First-principles data

Within WC, PbIn2Ca in P4/mmm is found to have a calculated VBM–CBM gap of 0.0 eV.
Within DFT (PBEsol), tetragonal WBaO4 (under uniaxial strain of -3.6% in the [001] direction) is found to have a calculated VBM–CBM gap of 4.6 eV.